First-principles data

Within r2SCAN, a neutral Sb-site vacancy (5-fold site) in BaAg3Sb2 (space group P-1, No. 2) (calculated in a cell of 24 atoms) is found to have a density of states within about 0.4 eV of the Fermi level of 0.239 states/eV per atom.
Within vdW-DF-cx, Nb at the Pb position in plumbic oxide (space group Pnma, No. 62) (1 out of 8) is found to have a density of states within about 0.4 eV of the Fermi level of 0.095 states/eV per atom.
Within r2SCAN, a (110)-oriented surface of orthorhombic barium vanadium trisulfide (t_film = 5.7 Å) (remark: doubtful: this method may have relaxed the cell to another structure than the given one) is found to have a largest spin moment on one atom of 0.974 μB.
The (11-20) surface of NiAgF2 (space group R-3m) (4.4 Å film) was studied in HSE06, where its largest spin moment on one atom equals 1.788 μB.
Within SOGGA11, a neutral Ge-site vacancy (site 1 of 3) in La2Pd3RuGe4 (space group P-4m2, No. 115) (calculated in a cell of 30 atoms) is found to have a density of states within about 0.4 eV of the Fermi level of 0.539 states/eV per atom.
Within AM05, a neutral Hf-site vacancy in HfPt6Ag (space group P4/mmm, No. 123) (pure-element reservoirs, 32-atom supercell) (remark: doubtful: it includes the strain energy of another functional's geometry) is found to have a formation energy of 6.33 eV.
IrGa4Al (space group I4/mcm, No. 140) was studied in HSE06, where its formation energy equals -0.42 eV/atom.
Se substituting for Te in Pt2Bi3Te (space group P-3) (1 in 6) was studied in optB88-vdW (remark: doubtful: it includes the strain energy of another functional's geometry), where its substitution energy equals -0.05 eV.
Within TM, Sr2ZnGa3Al4 (space group P-4m2, No. 115) is found to have a density of states within about 0.4 eV of the Fermi level of 0.257 states/eV per atom.
Within r2SCAN+rVV10, a neutral Sc antisite on the Rh site in ScRhCu4 (space group F-43m, No. 216) (pure-element reservoirs, 24-atom supercell) (remark: doubtful: it includes the strain energy of another functional's geometry) is found to have a formation energy of 0.22 eV.
A (0001)-oriented surface of Sc6Sn2O (space group P-3m1, No. 164) (t_film = 5.1 Å) was studied in r2SCAN+D3(BJ)-ATM, where its surface energy equals 1.43 J/m2.
Within r2SCAN, a neutral Li-site vacancy in Li3SrNb4O12 (space group Im-3, No. 204) (calculated in a cell of 40 atoms) is found to have a density of states within about 0.4 eV of the Fermi level of 0.117 states/eV per atom.
Within r2SCAN+SOC, a neutral Pd antisite on the Au site in Pt3Pd4Au (space group C2/m, No. 12) (calculated in a cell of 32 atoms) is found to have a density of states within about 0.4 eV of the Fermi level of 1.368 states/eV per atom.
Within HSE06, a (10-10)-oriented surface of Sr2MgS3 (space group P-3m1, No. 164) (t_film = 3.5 Å) is found to have a theoretical smallest direct gap of 1.920 eV.
diiron trioxide (space group R-3c, No. 167) was studied in r2SCAN, where its density of states within about 0.4 eV of the Fermi level equals 0.284 states/eV per atom, its spin polarisation near the Fermi level equals -97.53 % and its largest spin moment on one atom equals 0.919 μB. Experimentally, Fe2O3 (R-3c) has an ordered moment of 4.9 μB (α, for Fe).
A neutral H interstitial in SrAg5Al7 (space group Cm) (26-atom cell) was studied in HSE06, where its density of states within about 0.4 eV of the Fermi level equals 0.211 states/eV per atom.